{"compound": "Hf-Zr-Pd-In compound HfZrPd12In2", "space_group": "I4/mmm, tetragonal", "method": "r²SCAN+SOC", "remark": "doubtful: it includes the strain energy of another functional's geometry", "E_mix (ref. HfPd6In and ZrPd6In, both P4/mmm) [meV/atom]": -0.122}